DFT results

Formula & Symmetry & Method & Phononic thermal conductivity κ$_{ph}$ parallel to the crystallographic a axis at 300 K from the BTE at the r2SCAN level [W m-1 K-1] & κ$_L$ along b at 300 K (r2SCAN, phonon BTE) [W m-1 K-1] & Lattice contribution to the c-axis thermal conductivity at 300 K from Boltzmann transport theory at the r2SCAN level [W m-1 K-1] & Cutoff MFP giving half of the total lattice thermal conductivity at 300 K by the BTE with the r2SCAN meta-GGA [nm] & Average lattice thermal conductivity κ$_L$ at 300 K without isotope scattering (Boltzmann transport equation, r2SCAN) [W m-1 K-1] & Four-phonon scattering rate of heat-carrying phonons normalized to their total rate at 300 K (Boltzmann equation, r2SCAN functional) [%] \\
\hline
chalcopyrite BeSnP$_2$ & - & r²SCAN+rVV10 & 36.43 & 36.43 & 32.57 & 414.6 & 41.46 & 6.7 \\
ZnInGaTe$_4$ & I-4, No. 82 & r²SCAN+rVV10 & 4.67 & 4.67 & 3.69 & 72.8 & 4.42 & 8.8 \\